Q: What does DD-PBE0 on HSE06 geometries give for C on O's site next to Cl on O's site in monoclinic ZrO2 in P21/c (charge 0, spin 1/2, on the O site with 4 Zr at a mean 2.21 Å and the O site with 3 Zr at a mean 2.09 Å, about C1 symmetry, nucleus: O with 4 Zr at 2.14 to 2.36 Å, 2.76 Å from the atom with the most spin) (remark: this charge is never the stable one)?
A: The isotropic part of the ¹⁷O hyperfine tensor is -4.88 MHz, the ¹⁷O dipolar hyperfine coupling T (A∥ = a$_{iso}$ + 2T) is -2.64 MHz, the ¹⁷O quadrupole coupling constant is -0.90 MHz and the net spin within the atom's Voronoi cell is 0.015 electrons.

Q: What does r2SCAN on HSE06 geometries give for aluminum-site technetium ($\mathrm{Tc_{Al}}$) in alpha-Al$_2$O$_3$ in #167 (charge 0, spin 1, about C1 symmetry, nucleus: O with 3 Al at 1.84 to 2.01 Å and 1 Tc at 2.05 Å, 2.05 Å from the atom with the most spin) (remark: in a test radical the isotropic part was over 25% off the all-electron value)?
A: The isotropic part of the ¹⁷O hyperfine tensor is -3.31 MHz and the ¹⁷O dipolar hyperfine coupling T (A∥ = a$_{iso}$ + 2T) is -2.95 MHz.

Q: What does HSE06 give for Ru on Zn's site in wurtzite ZnO in P63mc (charge 0, spin 2, about Cs symmetry, nucleus: O with 4 Zn at 1.97 to 1.98 Å, 3.59 Å from the atom with the most spin)?
A: The isotropic part of the ¹⁷O hyperfine tensor is -0.52 MHz, the ¹⁷O dipolar hyperfine coupling T (A∥ = a$_{iso}$ + 2T) is -0.33 MHz, the ¹⁷O quadrupole coupling constant is -0.25 MHz, the electric field gradient asymmetry parameter is 0.77, the net spin within the atom's Voronoi cell is 0.004 electrons and the atomic p spin population ρ$_p$ (PAW sphere) is 0.002 electrons.

Q: What does DD-PBE0 on HSE06 geometries give for hafnium-site tantalum complexed with hafnium-site barium ($\mathrm{Ta_{Hf}}$–$\mathrm{Ba_{Hf}}$) in monoclinic HfO$_2$ (charge 0, spin 1/2, about C1 symmetry, nucleus: O with 3 Hf at 2.05 to 2.12 Å, 2.67 Å from the atom with the most spin) (remark: this charge is never the stable one)?
A: The isotropic part of the ¹⁷O hyperfine tensor is -5.81 MHz, the ¹⁷O dipolar hyperfine coupling T (A∥ = a$_{iso}$ + 2T) is -4.04 MHz, the ¹⁷O quadrupole coupling constant is -0.67 MHz and the net spin within the atom's Voronoi cell is 0.022 electrons.

Q: What does PBEsol on HSE06 geometries give for P on Ge's site next to Y on Ge's site in alpha-quartz GeO2 in P3121 (charge +1, spin 1/2, about C1 symmetry, nucleus: O with 1 Ge at 1.71 Å and 1 Y at 2.06 Å, 2.87 Å from the atom with the most spin) (remark: a lower, rearranged state exists)?
A: The isotropic part of the ¹⁷O hyperfine tensor is -9.56 MHz, the ¹⁷O dipolar hyperfine coupling T (A∥ = a$_{iso}$ + 2T) is -23.1 MHz, the ¹⁷O quadrupole coupling constant is -4.73 MHz and the net spin within the atom's Voronoi cell is 0.152 electrons.

Task: estimate the HSE06 result for La on Hf's site next to Si on Hf's site in HfZrO4 in Pc (polar orthorhombic phase, Hf and Zr in alternate (001) planes, charge 0, spin 1/2, about C1 symmetry, nucleus: O with 1 O at 2.09 Å, 1 Hf at 2.14 Å and 2 Zr at 2.17 to 2.26 Å, with the most spin) (remark: a lower, rearranged state exists).
Answer: isotropic part of the ¹⁷O hyperfine tensor -74.8 MHz, ¹⁷O dipolar hyperfine coupling T (A∥ = a$_{iso}$ + 2T) -100 MHz, ¹⁷O quadrupole coupling constant -10.3 MHz, electric field gradient asymmetry parameter 0.21, net spin within the atom's Voronoi cell 0.632 electrons and spin-up minus spin-down s occupation in the atom's PAW sphere 0.013 electrons

Task: estimate the PBEsol on HSE06 geometries result for silicon-site hafnium complexed with silicon-site hafnium ($\mathrm{Hf_{Si}}$–$\mathrm{Hf_{Si}}$) in alpha-quartz SiO$_2$ in #154 (charge -1, spin 1/2, about C1 symmetry, nucleus: O with 1 Si at 1.59 Å and 1 Hf at 1.96 Å, 4.62 Å from the atom with the most spin).
Answer: isotropic part of the ¹⁷O hyperfine tensor -25.9 MHz, ¹⁷O dipolar hyperfine coupling T (A∥ = a$_{iso}$ + 2T) -3.32 MHz, ¹⁷O quadrupole coupling constant -2.65 MHz and net spin within the atom's Voronoi cell 0.023 electrons

Task: estimate the PBEsol on HSE06 geometries result for oxygen-site sulfur complexed with gallium-site magnesium ($\mathrm{S_{O}}$–$\mathrm{Mg_{Ga}}$) in beta-Ga$_2$O$_3$ in #12 (charge 0, spin 1/2, on the O site with 3 Ga at a mean 1.91 Å and the Ga site with 6 O at a mean 2.00 Å, about C1 symmetry, nucleus: O with 3 Ga at 1.88 to 2.04 Å, 2.49 Å from the atom with the most spin) (remark: this charge is never the stable one).
Answer: isotropic part of the ¹⁷O hyperfine tensor -69.0 MHz, ¹⁷O dipolar hyperfine coupling T (A∥ = a$_{iso}$ + 2T) -41.2 MHz, ¹⁷O quadrupole coupling constant 3.46 MHz and net spin within the atom's Voronoi cell 0.263 electrons